crystal & symmetry & system & method & remark & result \\
\hline
CaCu2O3 & Pmmn & - & PBEsol+DMFT & - & maximum PM-phase persistent d-shell moment 0.821 μB; largest instantaneous d-shell magnetic moment 0.930 μB \\
Sc3Cu6Ga5 & C2/m & neutral missing copper atom (next to 5 Cu, 4 Ga and 2 Sc), calculated in a cell of 28 atoms & r2SCAN & - & average outward displacement of the defect's nearest neighbors -0.064 Å; largest displacement magnitude among host-lattice atoms 0.439 Å \\
Cu2B2S3Se & C2 & Pd substituting for Cu, 1 in 8 & r²SCAN+D3(BJ)-ATM & - & energy of substitution 0.94 eV \\
Ca2CoMoO6 & I4/m & - & SevenNet-0 (machine-learned potential) & - & highest zone-center phonon frequency of the computed cell 740.0 cm-1 \\
Sc3Pd4Ag & R-3m & Co substituting for Pd (next to 3 Ag, 6 Pd and 5 Sc), 1 in 16 & OFR2 & - & near-Fermi-level density of states (DOS, window half-width ≈ 0.4 eV) 0.609 states/eV per atom \\
Ba8Sr2Ca & P-1 & neutral missing strontium atom, calculated in a cell of 33 atoms & HISS & - & near-Fermi-level density of states (DOS, window half-width ≈ 0.4 eV) 1.323 states/eV per atom \\
MgLaRu2Ge2 & P4mm & neutral germanium-on-magnesium antisite defect, calculated in a cell of 24 atoms & r2SCAN & - & average outward displacement of the defect's nearest neighbors 0.007 Å; largest displacement magnitude among host-lattice atoms 0.077 Å \\
Nb2MoSi & P42/mmc & - & PET-OMat-S (machine-learned potential) & - & stiffness matrix element C44 81.80 GPa; highest zone-center phonon frequency of the computed cell 300.2 cm-1; isotropic Poisson ratio (VRH) 0.291; longitudinal sound speed in the polycrystalline material 6.373 km s⁻¹; S-wave velocity of the polycrystalline material 3.458 km s⁻¹; θ_D^el 454.8 K \\
FeRh5Ga4 & P4/mmm & (110) surface, 4.2 Å film & r²SCAN+rVV10 & - & surface formation energy 2.00 J/m² \\
TiNb2Ge2 & P4/mbm & neutral Nb vacancy, 30-atom cell, from the pure elements & r²SCAN+rVV10 & doubtful: it includes the strain energy of another functional's geometry & energy of formation 2.59 eV \\
LiCdPSe4 & I-4 & neutral Cd-on-Li antisite, 35-atom cell, from the pure elements & r²SCAN+rVV10 & doubtful: it includes the strain energy of another functional's geometry & energy of formation 2.33 eV \\
Cs2LuAgBr6 & Fm-3m & neutral missing cesium atom, calculated in a cell of 30 atoms & PBEsol & - & net spin magnetic moment per cell 0.947 μB; largest atomic spin magnetic moment 0.096 μB \\
K2NaCdF6 & I4/m & mercury atom occupying a cadmium lattice site, 1 of 4 replaced & PET-OMat-S (machine-learned potential) & - & energy of substitution 1.78 eV \\
TiCoGe & P63mc & (10-10) surface plane, t_film = 13.7 Å & r2SCAN & - & near-Fermi-level density of states (DOS, window half-width ≈ 0.2 eV) 0.912 states/eV per atom \\
KAuCl2 & P63/mmc & (11-20) surface, 12.4 Å film & MS1 & doubtful: it includes the strain energy of another functional's geometry & surface formation energy 0.10 J/m² \\
RuNi4 & Immm & - & r2SCAN & doubtful: it includes the strain energy of another functional's geometry & E_f 0.12 eV/atom \\